First-principles data

compound, case, method, remark, impurity segregation energy with respect to the substitutional position in bulk Cu (negative = attractive) [eV]
Pb at the Σ5 (310)[001] symmetric tilt grain boundary in fcc Cu, "substituting on the most open Cu site, one solute atom per 0.81 nm²", r2SCAN meta-GGA, this method missed its lab check, -1.39